{"compound": "clean Ru(0001)", "system": "C atom (bonded to F and 2 C, and to Ru of the surface; C-F 1.38 Å, C-C 1.47 to 1.50 Å, C-surface Ru 2.15 Å) of intact adsorbed hexafluorobutadiene, areal coverage of 0.99 per square nanometer", "method": "r2SCAN ΔSCF on r2SCAN+rVV10 geometries", "remark": "its lab check passed, but had no case like this", "core-level C 1s binding energy (from the Fermi level, calibrated to one measured line) [eV]": 285.49}
{"compound": "hydroxylated monoclinic ZrO2(-111), with 4.5 bridging OH per nm²", "system": "C atom (in C5H9O2; bonded to 4 C) of reacted tBuCOOH (split into C5H9O2 (on Zr) and H (on O)), coverage 0.75 per nm²", "method": "PBEsol ΔSCF on r2SCAN+rVV10 geometries", "remark": "its lab check passed, but had no case like this; other products may be lower", "core-level C 1s binding energy (from the vacuum level of the adsorbate-free surface, calibrated to one measured line) [eV]": 290.30}
{"compound": "amino-functionalized (001) facet of monoclinic-phase HfO2, carrying 3.8 NH2 bridges and 3.8 OH bridges per nm²", "system": "C atom (bonded to 2 C and N) of intact adsorbed aniline, areal coverage of 0.95 per square nanometer", "method": "r2SCAN ΔSCF on r2SCAN+rVV10 geometries", "remark": "its lab check passed, but had no case like this; the surface is metastable, as it has a lower form", "core-level C 1s binding energy (from the vacuum level of the adsorbate-free surface, calibrated to one measured line) [eV]": 290.64}
{"compound": "a-SiO2 with OH coverage of 4.1 nm⁻²", "system": "C atom (in C12H31MoN4; bonded to N and 3 C; one of 2 alike) of reacted Mo(NtBu)2(NMe2)2 (turned into C12H31MoN4 (with H from the slab, on O)), areal coverage of 0.34 per square nanometer", "method": "r2SCAN ΔSCF on r2SCAN+rVV10 geometries", "remark": "its lab check passed, but had no case like this; one small patch, and a learned potential made the glass; the surface is metastable, as it has a lower form; other products may be lower", "core-level C 1s binding energy (from the vacuum level of the adsorbate-free surface, calibrated to one measured line) [eV]": 291.01}
{"compound": "gaseous trimethoxyphosphine (P(OMe)3)", "system": "C atom (bonded to 3 H and O; one of 3 alike), in the isolated-molecule limit", "method": "PBEsol ΔSCF on r2SCAN+rVV10 geometries", "core-level C 1s binding energy (from the vacuum level, calibrated to one measured line) [eV]": 292.29, "core-level C 1s binding-energy shift (relative to C bonded to 4 H in gaseous CH4) [eV]": 1.45}
{"compound": "bare C54-TiSi2(001)", "system": "C atom (bonded to O and 2 C, and to Si of the surface) of intact adsorbed hexafluoroacetylacetone (enol), coverage 0.64 per nm²", "method": "PBEsol ΔSCF on r2SCAN+rVV10 geometries", "remark": "its lab check passed, but had no case like this; the thin slab distorts; the surface is metastable, as it has a lower form", "core-level C 1s binding energy (from the Fermi level, calibrated to one measured line) [eV]": 286.88}
{"compound": "bare (0001) surface of α-Al2O3", "system": "C atom (in C3H9Si; bonded to 3 H and Si; C-Si 1.85 Å; one of 2 alike) of the adsorbed product of the step SiMe3Cl → SiMe3* + Cl*, areal coverage of 0.73 per square nanometer", "method": "r2SCAN ΔSCF on r2SCAN+rVV10 geometries", "remark": "its lab check passed, but had no case like this; the product may have lower forms", "core-level C 1s binding energy (from the vacuum level of the adsorbate-free surface, calibrated to one measured line) [eV]": 288.36}
{"compound": "β-Si3N4(0001) (6.0 NH2/nm², 6.0 NH/nm²)", "system": "C atom (in C9H24HfN3; bonded to 3 H and C; one of 3 alike) of the adsorbed product of the step N-H* + Hf(NEtMe)4 → N-Hf(NEtMe)3* + HNEtMe, areal coverage of 0.67 per square nanometer", "method": "HSE06 ΔSCF on r2SCAN+rVV10 geometries", "remark": "its lab check passed, but had no case like this; the product may have lower forms", "core-level C 1s binding energy (from the vacuum level of the adsorbate-free surface, calibrated to one measured line) [eV]": 288.72}